formula & symmetry & method & remark & result \\
\hline
ZnGaCr4S8 & F-43m & DFT (r2SCAN) & - & logarithmic volume derivative of the magnetic moment 0.92; bulk modulus 83.0 GPa \\
YScPd & Pnma & DFT (r2SCAN) & - & bare conduction-electron plasma energy E$_p$ 2.26 eV; minimum unscreened ħω_p over polarizations 1.77 eV; lowest bulk plasmon energy 12.39 eV; plasmonic figure of merit −ε′/ε″ at 633 nm 0.17; solar energy absorption of an opaque layer 47 %; visible light transmittance of a 10 nm film 34 % \\
BaBiO(AsO$_4$) & C2/m, #12 & DFT (r2SCAN) & elastically unstable & crystal density 6.54 g/cc \\
holmium lutetium nitride (Ho$_2$LuN$_3$) & P-3m1, #164 & DFT (r2SCAN) & 4f levels left out & theoretical band gap E$_g$ 0.33 eV \\
sodium protactinium uranium sulfide (Na$_2$PaU$_2$S$_6$) & C2/m, #12 & r2SCAN+rVV10 & - & saturation magnetic polarisation J$_s$ 0.29 T \\
nickel manganese iodide (NiMnI$_4$) & R-3m, #166 & r2SCAN+U+rVV10 & - & C11 62.5 GPa; C12 18.6 GPa; C13 7.3 GPa; C33 25.2 GPa; C44 6.3 GPa; C14 -1.1 GPa \\
Ba$_3$BiO$_3$Cl$_3$ & Pnma, #62 & r2SCAN+rVV10 & - & Ba 5p electron count per atom (filled states) 5.9; barium 5p band centre (filled states only, valence band top at zero) -10.54 eV; Bi 6s electron count per atom (filled states) 1.5; bismuth 6s band centre (filled states only, valence band top at zero) -7.56 eV; Bi 6p electron count per atom (filled states) 1.6; bismuth 6p band centre (filled states only, valence band top at zero) -2.22 eV \\
barium scandium indium oxide (Ba$_2$ScInO$_6$) & Fm-3m, #225 & DFT (r2SCAN) & - & Bader volume averaged over Ba sites 22.9 Å3; Bader volume averaged over Sc sites 8.0 Å3; Bader volume averaged over In sites 10.8 Å3; Bader volume averaged over O sites 14.0 Å3 \\
SrMgPt$_2$Al intermetallic & I-4m2, #119 & DFT (r2SCAN) & - & plasma energy 5.24 eV; rms band velocity at the Fermi level 7.47 ×10⁵ m/s; electrical resistivity times electron MFP 14.3 ×10⁻¹⁶ Ω m²; minimum plasma energy ħω_p 5.09 eV; largest principal plasma frequency 5.53 eV; ρ$_{0λ}$ along the best axis 14.2 ×10⁻¹⁶ Ω m² \\
MgTa$_2$Ru$_3$ intermetallic & P4/mmm, #123 & DFT (r2SCAN) & - & Im ε$_{inter}$ at ħω = 3 eV 26; Im ε$_{inter}$ at ħω = 5 eV 13 \\
sodium cadmium tin bromide (Na$_2$CdSnBr$_6$) & R3, #146 & r2SCAN+rVV10 & - & effective mass of electrons in the (001) plane 0.86 m0; m$_e$* along c 0.57 m0 \\
Bi$_5$TiNbWO$_{15}$ & C2, #5 & DFT (r2SCAN) & - & c-axis hole effective mass 1.6 m0; effective mass of holes in the b direction 4.4 m0 \\